Crystal & Case & Functional & Remark & Solution energy (taking up monoclinic ZrO2 and giving off monoclinic HfO2) [eV per Zr] & Absolute change on doping in the vacuum-level difference between the two faces [eV] \\
\hline
freestanding HfO₂ membrane with (001) faces and 6 cation layers, derived from the monoclinic P21/c polymorph & 2×1 lateral cell (53 Å²), no adsorbates, 1 substitutional Zr at Hf sites, dopants in the film centre & r2SCAN+rVV10 & not checked against measurements & 0.000 & 0.01 \\